crystal	symmetry	functional	volume [Å³ per atom]
MnSnCl4	Fdd2	r2SCAN+U	26.6